DFT results

θ-phase TaN(0001) with one monolayer of NH occupying the lattice sites of the next N layer, reaction N-Ta(NtBu)(NEt2)2* + H → N-Ta(NtBu)(NEt2)* + HNEt2 (ligand's removal by a hydrogen atom; following N-H* + Ta(NtBu)(NEt2)3 → N-Ta(NtBu)(NEt2)2* + HNEt2; the grafted Ta is bonded to one N of the surface), in-plane supercell area 0.89 nm² | r2SCAN+rVV10 | zero-point correction to the activation barrier (from the adsorbed state) -0.05 eV
ZrB2 [P6/mmm], Cd migration by the interstitial mechanism | PBEsol on r2SCAN geometries (remark: not checked against measurements; a lower path may be missing) | migration barrier (along [001]) 4.64 eV | upper bound on the migration barrier (in all three dimensions) 4.71 eV | migration barrier as a true interstitial, never resting on a host atom's site 0.19 eV
ZnS (zinc(II) sulfide) [F-43m, No. 216], Cl_S at the (111) intrinsic stacking fault, q = +1 | HSE06 on r2SCAN geometries (remark: not checked against measurements) | segregation energy (on the site nearest the fault plane, negative if bound, from the side of the polar fault on which the guest's energy is lower) 0.005 eV | segregation energy (on the lowest site near the fault, negative if bound, from the side of the polar fault on which the guest's energy is lower) -0.011 eV
RuTi [Pm-3m], dissolved Cd, rich limits set by the pure elements or spontaneous vacancies, ignoring other compounds | optB86b-vdW on r2SCAN geometries (remark: the same calculation in r2SCAN missed its lab check; may not be converged with the cell's size; this route is in doubt) | equilibrium activation energy of diffusion by Ti vacancies, from its most stable site (Ru-rich) 4.76 eV | equilibrium activation energy of diffusion by Ti vacancies, from its most stable site (Ti-rich) 7.21 eV